First-principles data

Sc2Pd2LiAu (Amm2); HSE12s; calculated band gap: 0.00 eV
NiCuSb2 (#164), under biaxial strain of -2% in the (11-20) plane; CHGNet 0.3.0 (machine-learned potential); energy relative to the unstrained cell: 2.713 meV/atom; mean in-plane stress, positive in tension: -1.175 GPa